1. the reaction CCHCHCHCC* → CCCHCHCC* + H* on Mo(321): RPBE//rev-vdW-DF2 (remark: not checked against measurements) reaction energy for separately adsorbed reactants and products -0.32 eV
2. gas-phase reaction HI → H + I: a collision-limit estimate on ωB97M-V//PBE0-D3(BJ) with Lindemann falloff (remark: not checked against measurements) common logarithm of an upper bound to k in s⁻¹ at 300 °C, N2 bath gas at 100 Pa -18.8
3. gas-phase reaction e + WO2Cl2 → WO2Cl + Cl⁺ + 2e: CCSD(T)//ωB97X-D3(BJ) (remark: not checked against measurements; some of this molecule's thresholds have a large triples correction) 0 K thermochemical limit for the reaction 17.47 eV
4. hydrogen interstitial (H_i) in a-In-Ga-Zn-O with In:Ga:Zn = 1:1:4, mean over sites: HSE06 (remark: a learned potential made the glass; not checked against measurements; only 11 of 24 sites gave a value; in r2SCAN it would probably ionise first at some sites; a larger cell would probably lower r2SCAN's barrier at most sites) easiest single-hop barrier for conversion of metal-bound hydrogen to hydroxyl, charge state -1 1.17 eV
5. the reaction CCHO* + O* → CCO* + OH* on Ir(211): RPBE//rev-vdW-DF2 activation energy relative to the separately adsorbed reactants 1.44 eV
6. amorphous HfO2 surface bearing 6.7 OH groups per nm², reaction O-H* + HfCl4 → O-HfCl3* + HCl at a full inhibitor layer of HCOOH (bound by HCOOH + OH* → CHO2* + H2O; 6.7 per nm²), less one molecule per cell,, 1.19 nm² cell: optB88-vdW//r2SCAN+rVV10 (remark: not checked against measurements; one patch of a glass that a learned potential made; other bonds change too) E(separated products) − E(separated reactants) -0.02 eV
7. amorphous Si3N4 with surface densities of 4.3 NH2 and 4.3 NH per nm², reaction C2H7ClNSi* + H* → C2H8ClNSi at a full inhibitor layer of dichlorodimethylsilane (bound by SiMe2Cl2 + H* → SiC2H6Cl* + HCl; 2.6 per nm²), 1.16 nm² cell: transition-state theory on rev-vdW-DF2//r2SCAN+rVV10 (remark: r2SCAN+rVV10 missed its lab check on layers' densities and losses; its edge-sharing tetrahedra may be unusually reactive; one patch of a glass that a learned potential made; the products lie above the transition state; the slab has a lower form) activation energy of the forward reaction from the local Arrhenius slope at 250 °C 2.16 eV, log10 k_fwd (k_fwd in s⁻¹) at 250 °C -7.7
8. O-terminated TiN(111) with 1 ML O on the sites of the next N layer and H on 1/3 of the O atoms, trichloro(cyclopentadienyl)hafnium adsorbed, 0.93 nm² cell: r2SCAN+rVV10 adsorption-induced change in cell dipole moment, positive with the positive end outward -0.03 e Å, ΔΦ_ads 0.06 eV, zero-point energy correction to the adsorption energy 0.02 eV, ΔS_ads (harmonic, 250 °C, 1 bar) -190 J/(mol K)
9. amorphous InGaZnO4, Ga atom (bonded to 4 O; 3.47 Å from the defect) at an O vacancy (charge +2; the missing O was bonded to 1 In and 3 Zn; nearest metals Zn at 2.0 Å, Zn at 2.1 Å, In at 2.3 Å, Zn at 2.6 Å and In at 3.2 Å): HSE06 on r2SCAN geometries (remark: such values missed their lab check; a learned potential made the glass) ⁷¹Ga NMR quadrupolar coupling parameter C_Q 14.4 MHz
10. perovskite BaTiO3 supercell of 8 formula units with 1 Ba vacancy and 1 O vacancy, lowest arrangement found, stress-free, space group Cm: DD-PBE0 on r2SCAN+rVV10 geometries (remark: not checked against measurements) theoretical energy band gap 3.65 eV
11. (0001)-oriented α-quartz (SiO2) with 9.7 × 10¹⁴ geminal surface hydroxyls per cm², etch step (*O)SiF3 + PF5(g) → *OPF4 + SiF4(g) (PF5 breaking the last Si-O back bond; once the site has reacted with 1 HF), 1.44 nm² cell: HSE06-D3(BJ)//r2SCAN+rVV10 (remark: not checked against measurements; other bonds change too) net energy change from isolated reactants to isolated products -0.25 eV, reaction energy before product desorption (relative to isolated reactants) 1.85 eV
12. free-standing (10-10) film of 2 cation layers cut from hexagonal (P-3m1) La2O3, indexed on a 3.9 × 3.9 × 6.1 Å cell, bare: r2SCAN+rVV10 (remark: not checked against measurements; it may have no barrier to the lower form; only metastable) average bond length d_avg of surface O coordinated to 2 metal atoms 2.20 angstrom, mean Bader charge q_B of μ_2-O at the surface -1.34 e, average bond length d_avg of surface O coordinated to 4 metal atoms 2.48 angstrom, mean Bader charge q_B of μ_4-O at the surface -1.39 e
13. amorphous Ga-Zn-O with Ga:Zn = 2:1, O atom (bonded to 2 Ga and 1 Zn at 1.88 to 2.13 Å), defect-free, quenched sample 1: HSE06 on r2SCAN geometries (remark: such values missed their lab check; a learned potential made the glass) ¹⁷O quadrupolar coupling constant C_Q -4.00 MHz
14. product complex of the gas-phase reaction Si(CH3)3(NHSi(CH3)3) + Si(OH)(NH2)3 → Si(CH3)3(OSi(NH2)3) + Si(CH3)3(NH2), singlet; second reactant: a molecular model of a silanol on nitride; surface modeled: silicon nitride: ωB97X-D3(BJ) Si–N distance (bond broken in the reaction) 4.15 angstrom, Mayer bond index of the Si-N bond that the reaction cleaves 0.00, H–O distance (bond broken in the reaction) 2.18 angstrom, Mayer bond index of the H-O bond that the reaction cleaves 0.03, d(Si–O) for the bond formed by the reaction 1.65 angstrom, Mayer bond order of the Si–O bond formed in the reaction 1.06
15. gaseous RhBr, name: rhodium monobromide: ωB97X-D3(BJ) rhodium–bromine distance 2.395 angstrom
16. gaseous Rh(cod), name: (1,5-cyclooctadiene)rhodium: binary-encounter-Bethe (BEB) theory on Hartree-Fock orbitals with an ωB97M-V threshold (remark: not checked against measurements; Hartree-Fock's electronic state may differ from DFT's) k_iz (Maxwellian, T_e = 2 eV) 1.6e-15 m³/s, k_iz (Maxwellian, T_e = 3 eV) 8.6e-15 m³/s, k_iz (Maxwellian, T_e = 5 eV) 4.3e-14 m³/s, k_iz (Maxwellian, T_e = 10 eV) 2e-13 m³/s
17. O vacancy with added Cl near the amorphous SiO2/amorphous InGaZnO4 interface, 2.2 Å into the amorphous InGaZnO4 from interface 1: HSE06 (remark: one site in one model; not checked against measurements) binding energy E_b referenced to an isolated Cl atom, positive for a bound state, with the defect charge unchanged at +1 4.40 eV, energy released on binding a free Cl atom, with the Fermi level at the conduction-band minimum of amorphous InGaZnO4 3.65 eV
18. Hf(OEt)4 adsorbed on Ru(0001), with a full layer of H in fcc hollows, coverage 0.63 per nm², reacted: HfC8H21O4 (with H from the surface, on Ru): rev-vdW-DF2 (remark: not checked against measurements; counts from the monomer, though the vapour can be largely dimers; other products may be lower) energy of reactive adsorption from the gas phase, negative for exothermic adsorption -0.88 eV
19. one nickel atom on an unsupported 1H-MoSe2 monolayer with two neighbouring columns of selenium removed: RPBE on r2SCAN+rVV10 geometries (remark: not checked against measurements; leaving the opening costs more) through-plane migration barrier across the sheet from the landing site 0.42 eV
20. clean Si(001)-2×1, with its top two layers of Ge, neutral C atom on Si's site, 2.36 nm² cell: HSE06-D3(BJ)//r2SCAN+rVV10 (remark: r2SCAN+rVV10 missed its lab check) segregation energy from the ninth to the third atomic layer (between the dimer rows), negative if favourable 0.38 eV, ΔE(9→3) under a dimer row, negative when favorable -0.35 eV, layer-9-to-layer-4 segregation energy, inter-row position, negative values favour segregation 0.08 eV, segregation energy from the ninth to the fourth atomic layer (under a dimer row), negative if favourable -0.54 eV, segregation energy to the 6th atomic layer from the 9th (negative = energetically favored) -0.06 eV
21. 4H-carborundum in P63mc, hexagonal, O_C-B_Si complex, in its lowest form at each charge: HSE06 (remark: not checked against measurements) ΔV_rel (q = +1, E_F = E_V) -6.5 Å^3, relaxation volume of the defect with charge +1, electron chemical potential at the CBM -6.1 Å^3, sensitivity of the defect formation energy to biaxial tensile strain in the (001) plane, charge state +1, electron chemical potential at the VBM 77 meV/%, strain derivative of the defect formation energy for uniaxial stress along [100] (tensile strain positive), charge state +1, E_F at the VBM, minimum over defect orientations -13 meV/%, max ∂E_form/∂ε for [100] uniaxial stress, tension positive, maximum taken over orientations, charge state q = +1, ε_F = VBM 118 meV/%
22. a-InGaZnO (In:Ga:Zn = 2:1:1), O atom (bonded to 1 In, 1 Ga and 2 Zn; 2.52 Å from the defect) at interstitial H (charge -1; as a hydroxyl; nearest metals Ga at 2.3 Å, Ga at 2.4 Å, Zn at 2.6 Å, Zn at 2.6 Å and Zn at 2.6 Å): r2SCAN (remark: not checked against measurements; a learned potential made the glass; it may ionize in a larger cell; metals trap two of the electrons, and in HSE06 such forms are almost never as stable as charge +1; without the cell's charged background, about 0.2 eV higher per unit of positive charge; with the core hole its sign may differ) initial-state O 1s core-level shift (CLS) from the mean O binding energy in the defect-free film 0.39 eV, initial-state contribution to the O 1s binding energy shift, referenced to the same atom with no defect present -0.05 eV
23. indium-doped wurtzite GaN (33.3% of cation sites), (0001) film at -2% biaxial strain, one quasi-random Ga32In16N48 cell, uniform polarization reversal through the layered hexagonal structure: r2SCAN (remark: not checked against measurements) polarization switching barrier 586.9 meV per formula unit, energy of the switched state referenced to the as-built state, dopants staying on the same sites 0.2 meV per formula unit, ferroelectric polarization P_s along c, half of the total reversal 2P_s 131.7 μC/cm²
24. the gas-phase dissociative ionization e⁻ + SiH(NHtBu)2 → Si(NHtBu)2 + H⁺ + 2 e⁻: ωB97M-V//ωB97X-D3(BJ) (remark: not checked against measurements) 0 K thermochemical limit for the reaction 15.04 eV